Simulation summary

r2SCAN+rVV10 run on ClFO3 (R3m) finished: theoretical E_gap = 5.31 eV